First-principles data

Task: estimate the r2SCAN+rVV10 result for the reaction C-C + HBr → C-Br + H-C of one molecule with one C-C bond in hydrogenated a-C containing 36 atom % H (C₉₆H₅₄ supercell) (after reaction, typical C–C bond of 1.58 Å (attacked C: 2 H, 2 C, leaving C: 1 H, 3 C at 101°, 106°, 113° to the bond)) (remark: the glass is a bond-switching model).
Answer: d(C_attacked–C_leaving) 3.99 Å, C–Br_mol distance at the attacked C 1.97 Å, separation between the incoming molecule's Br and the transferred H 2.49 Å and C···H distance (leaving atom to transferred atom) 1.09 Å